DFT results

the aqueous cleavage of the Si-C bond of SiF3-CF3 (a cluster model of a low-k film, as made or after a plasma) by HF (3 further explicit waters, etchant at 1 mol/L, associative path) was studied in B3LYP-D4/C-PCM (remark: this method missed its lab check), where its free energy rise between the two structures that determine the ωB97M-V barrier (25 °C) equals 126.5 kJ mol⁻¹.
Within B3LYP-D4/C-PCM, the aqueous oxidation of the Si-Ge bond of SiH(OH)2-GeH3 (a cluster model of SiGe) by H2O2 with F⁻ (3 further explicit waters, etchant at 1 mol/L, its parts already together, multistep oxidation) (remark: this method missed its lab check; ωB97M-V's barriers for Ge and SiGe are far above those from measured etch rates) is found to have a free energy rise between the two structures that determine the ωB97M-V barrier (25 °C) of 37.2 kJ mol⁻¹.
the aqueous cleavage of the Si-N bond of SiF3-N(SiH3)2 (a cluster model of silicon nitride) by H3PO4 (1 further explicit water, etchant at 1 mol/L, associative path) was studied in B3LYP-D4/C-PCM (remark: this method missed its lab check; ωB97M-V's Si-N barriers are far below those from measured etch rates), where its free energy rise between the two structures that determine the ωB97M-V barrier (25 °C) equals 37.5 kJ mol⁻¹.
Within B3LYP-D4/C-PCM, Si-O bond breaking by H<sub>3</sub>PO<sub>4</sub> (aqueous, SiO_xN_y cluster model SiF<sub>3</sub>-OSi(NH<sub>2</sub>)<sub>3</sub>) (microsolvated by 3 extra waters, 1 mol/L etchant, associative route) (remark: this method missed its lab check) is found to have a free energy rise between the two structures that determine the ωB97M-V barrier (25 °C) of 20.7 kJ mol⁻¹.
the aqueous Hf(OH)<sub>3</sub>-OHf(OH)<sub>3</sub> + H<sub>3</sub>PO<sub>4</sub> reaction (Hf–O cleavage, HfO<sub>2</sub> cluster model) (6 additional explicit H₂O, etchant at 1 mol L⁻¹, path starting with binding of the new group at the metal center) was studied in B3LYP-D4/C-PCM (remark: this method missed its lab check; a lower path may exist; rough, as its top isn't a saddle; the metal has fewer neighbors than in many solids, so may react far more easily than its film; the metal may hold too few waters; ωB97M-V's barriers on metals are below measured ones; forms with a further bridge, which can be much lower, were left out), where its free energy rise between the two structures that determine the ωB97M-V barrier (25 °C) equals 45.9 kJ mol⁻¹.
the aqueous cleavage of the Si-Si bond of Si(SiH3)3-SiH3 (a cluster model of silicon) by HF2⁻ with NH4⁺ (3 further explicit waters, etchant at 1 mol/L, its parts already together, direct path with no adduct) was studied in B3LYP-D4/C-PCM (remark: this method missed its lab check), where its free energy rise between the two structures that determine the ωB97M-V barrier (25 °C) equals 162.6 kJ mol⁻¹.
Within B3LYP-D4/C-PCM, aqueous H<sub>3</sub>PO<sub>4</sub> scission of the Si-O bond of SiF<sub>2</sub>-O within the cyclic cluster SiF<sub>2</sub>O(SiH<sub>2</sub>O)<sub>3</sub>, a SiO<sub>2</sub> model (microsolvated by 3 extra waters, 1 mol/L etchant, associative route) (remark: this method missed its lab check) is found to have a free energy rise between the two structures that determine the ωB97M-V barrier (25 °C) of 53.1 kJ mol⁻¹.
Ti-O bond breaking by H2O in the water-solvated Ti(OH)<sub>3</sub>-OTi(OH)<sub>3</sub> cluster model of TiO<sub>2</sub> (hydrolysis in pure H₂O, 6 explicit waters in addition to the reactants) was studied in B3LYP-D4/C-PCM (remark: this method missed its lab check; the metal has fewer neighbors than in many solids, so may react far more easily than its film; the metal may hold too few waters; ωB97M-V's barriers on metals are below measured ones; forms with a further bridge, which can be much lower, were left out), where its free energy rise between the two structures that determine the ωB97M-V barrier (25 °C) equals 35.5 kJ mol⁻¹.
the aqueous oxidation of the Si-Ge bond of Si(OH)2-Ge on an edge of a ten-atom cage cut from silicon and capped with H, as on a (100) face, with Si elsewhere (a cluster model of SiGe) by HO2⁻ (with 3 extra water molecules treated explicitly, 1 mol L⁻¹ etchant, oxidation via a multistep mechanism) was studied in B3LYP-D4/C-PCM (remark: this method missed its lab check; ωB97M-V's barriers for Ge and SiGe are far above those from measured etch rates), where its free energy rise between the two structures that determine the ωB97M-V barrier (25 °C) equals 52.2 kJ mol⁻¹.
the aqueous cleavage of the Ge-Si bond of GeH2(SiH3)-SiH3 (a cluster model of SiGe) by water (2 further explicit waters, in pure water, direct path with no adduct) was studied in B3LYP-D4/C-PCM (remark: this method missed its lab check; ωB97M-V's barriers for Ge and SiGe are far above those from measured etch rates), where its free energy rise between the two structures that determine the ωB97M-V barrier (25 °C) equals 215.8 kJ mol⁻¹.
Within B3LYP-D4/C-PCM, aqueous hydrolytic cleavage of the Si-O bond of Si(OSiH<sub>3</sub>)<sub>3</sub>-OH (SiO<sub>2</sub> cluster model) with NH<sub>4</sub>⁺ assistance (microsolvated by 3 extra waters, 1 mol/L etchant, associative route) (remark: this method missed its lab check) is found to have a free energy rise between the two structures that determine the ωB97M-V barrier (25 °C) of 99.9 kJ mol⁻¹.
Within B3LYP-D4/C-PCM, Si-Si bond cleavage in Si(SiH<sub>3</sub>)(OH)<sub>2</sub>-SiH<sub>3</sub> (a cluster model of silicon) by F⁻ in aqueous solution (microsolvated by 2 extra waters, 1 mol/L etchant, associative route) (remark: this method missed its lab check) is found to have a free energy rise between the two structures that determine the ωB97M-V barrier (25 °C) of 39.0 kJ mol⁻¹.
the aqueous cleavage of the Si-Br bond of Si(SiH3)3-Br (a cluster model of silicon after a halogen's etch) by F⁻ (3 further explicit waters, etchant at 1 mol/L, associative path) was studied in B3LYP-D4/C-PCM (remark: this method missed its lab check; rough, as its top isn't a saddle), where its free energy rise between the two structures that determine the ωB97M-V barrier (25 °C) equals 44.8 kJ mol⁻¹.
H<sub>3</sub>PO<sub>4</sub>-mediated water attack that cleaves the Si–O bond of Si(CH<sub>3</sub>)<sub>3</sub>-OH (a molecular model of a low-κ organosilicate) in aqueous solution (microsolvated by 3 extra waters, 1 mol/L etchant, associative route) was studied in B3LYP-D4/C-PCM (remark: this method missed its lab check), where its free energy rise between the two structures that determine the ωB97M-V barrier (25 °C) equals 79.9 kJ mol⁻¹.
the aqueous cleavage of the Si-N bond of the silicon oxynitride cluster model Si(OSiH<sub>3</sub>)<sub>2</sub>(NH<sub>2</sub>)-NHSiH<sub>3</sub> by F⁻ with NH<sub>4</sub>⁺ (associative reaction path, 1 M etchant as a preformed complex, 3 added explicit waters) was studied in B3LYP-D4/C-PCM (remark: this method missed its lab check; ωB97M-V's Si-N barriers are far below those from measured etch rates), where its free energy rise between the two structures that determine the ωB97M-V barrier (25 °C) equals 49.5 kJ mol⁻¹.
Within B3LYP-D4/C-PCM, the aqueous cleavage of the Si-N bond of Si(CH3)(OH)2-NHSiH3 (a cluster model of SiCN) by H3PO4 with H3O⁺ (3 further explicit waters, etchant at 1 mol/L, its parts already together, associative path) (remark: this method missed its lab check; ωB97M-V's Si-N barriers are far below those from measured etch rates) is found to have a free energy rise between the two structures that determine the ωB97M-V barrier (25 °C) of 32.6 kJ mol⁻¹.